Bi₂Ge₂O₇ (110) (space group C2/m), 11.3 Å film; HSE06; ionization potential (IP) 6.90 eV
Mo₃Nb₂S₇Se₃ (space group Cm), two-dimensional (2D) nanosheet, 1 layer; HSE06+D3(BJ) (remark: doubtful); ionization potential (IP) 6.34 eV
MgTe (010) (space group Pmmn), 14.0 Å film; LDA; ionization potential (IP) 5.89 eV
MoO₂ (311) (space group Fm3̄m), 8.9 Å film; TASK; ionization potential (IP) 4.50 eV
Hg₂S₂Te₃Zn₃ (010) (space group Imm2), 8.5 Å film; PBEsol; ionization potential (IP) 4.79 eV
Al₃As₃In₂P₂ (100) (space group C2), 13.6 Å film; HISS; ionization potential (IP) 5.20 eV
GeSSe₉Sn₄ (space group Cm), two-dimensional (2D) nanosheet, 2 layers; r2SCAN+D3(BJ) (remark: doubtful); ionization potential (IP) 6.15 eV
Pb₄SSe₄Sn (100) (space group I4/m), 19.1 Å film; revTPSS; ionization potential (IP) 4.52 eV
PtS₂Se₂Sn (space group C2/m), two-dimensional (2D) nanosheet, 2 layers; mTASK; ionization potential (IP) 5.88 eV
SnSe5 (space group C2/m), sheet, 2 layers; rVV10; ionization potential (IP) 5.97 eV
Ga₃In₅Se₄Te₄ (space group Cm), two-dimensional (2D) nanosheet, 1 layer; r2SCAN+D3(BJ) (remark: doubtful); ionization potential (IP) 5.40 eV
Cu₂S₂SeSi (010) (space group Imm2), 5.5 Å film; vdW-DF-cx; ionization potential (IP) 4.81 eV
MgGeN2 (space group P21/c), (001) surface, 8.3 Å film; r2SCAN; ionization potential (IP) 5.08 eV
SnTe₂ (0001) (space group P3̄m1), 5.7 Å film; MS-PBEl; ionization potential (IP) 5.49 eV
Ga₂HgSe₂ (010) (space group C2/m), 5.6 Å film; TM; ionization potential (IP) 5.11 eV
BeHg3S4 (space group I-42m), (100) surface, 8.4 Å film; HSE06; ionization potential (IP) 6.87 eV
Hf₂S₂Se₄Ti (space group C2/m), two-dimensional (2D) nanosheet, 2 layers; r2SCAN-L; ionization potential (IP) 5.68 eV
BaCsH₆Ir (110) (space group F4̄3m), 8.8 Å film; WC; ionization potential (IP) 4.06 eV
CdMgS₂ (112̄0) (space group R3m), 4.1 Å film; HSE06; ionization potential (IP) 6.93 eV
B₂Ga₃P₃Sb₂ (112̄0) (space group R3m), 5.6 Å film; HSE06; ionization potential (IP) 5.22 eV
CdHg2Zn2Se5 (space group Imm2), (100) surface, 4.2 Å film; SG4; ionization potential (IP) 5.22 eV
AsAuBi (001) (space group P2₁3), 6.6 Å film; BEEF-vdW; ionization potential (IP) 4.78 eV
Zn2TaN3 (space group Cmc21), (100) surface, 14.6 Å film; vdW-DF-cx; ionization potential (IP) 5.65 eV
W2SeTe3 (space group P2/m), sheet, 2 layers; rVV10; ionization potential (IP) 4.59 eV